Computed values

ellisite (AsS3Tl3) / rev-vdW-DF2 / net moment 0.00 μB per atom
trigonal Al3CuPt (P3m1, No. 156) / r2SCAN+rVV10 / net moment 0.00 μB per atom
CuOsO4 (P2/c) / r²SCAN / net moment 0.16 μB per atom
tetragonal BiGaO6Sr2 (I4/m, No. 87) / r²SCAN / net moment 0.00 μB per atom
Ni2In-type SrF2 (P63/mmc) / r2SCAN0 / net moment 0.00 μB per atom
monoclinic Ba2Br9Ca4Cl3 (Pm, No. 6) / GGA-PBE / net moment 0.00 μB per atom
monoclinic Cl3IN3Zr3 (C2/m, No. 12) / r2SCAN+rVV10 / net moment 0.00 μB per atom
monoclinic As4Be4NaRb3 (Cm, No. 8) / r2SCAN+rVV10 / net moment 0.00 μB per atom